Simulation summary

Formula, Symmetry, Case, Functional, Remark, Surface formation energy [J/m2]
scheelite-type europium(II) molybdate (001) surface, -, thickness t = 5.8 Å, r²SCAN+SOC, doubtful: it includes the strain energy of another functional's geometry, 0.6
AmI2, P21/c, "(001) surface, 7.6 Å film", GGA-PBEsol, -, 0.2
Zr2PdGa (110) surface, P4/mmm, thickness t = 4.3 Å, r²SCAN+SOC, -, 1.6
Au2Cu (001) surface, Pnma, thickness t = 8.3 Å, optPBE-vdW, doubtful: it includes the strain energy of another functional's geometry, 1.2
Ru4RhNi (11-20) surface, P3m1, thickness t = 4.0 Å, HSE06 hybrid DFT, doubtful: it includes the strain energy of another functional's geometry, 3.1
YScIr (001) surface, Pnma, thickness t = 8.6 Å, vdW-DF-C09, doubtful: it includes the strain energy of another functional's geometry, 1.6
MgYPd (10-10) surface, P-62m, thickness t = 6.4 Å, r2SCAN meta-GGA, -, 1.2
Au2Ag8In (110) surface, C2/m, thickness t = 7.9 Å, AM05, doubtful: it includes the strain energy of another functional's geometry, 1.2